- Hf<sub>2</sub>ZrSe<sub>4</sub>Te<sub>2</sub> [C2/m, monoclinic]: optB88-vdW mean density of states in a window of roughly ±0.2 eV centred on E<sub>F</sub> 0.141 states/eV per atom
- Sn2Ge2C [Cm]: PBE (remark: doubtful) mean density of states in a window of roughly ±0.2 eV centred on E<sub>F</sub> 0.101 states/eV per atom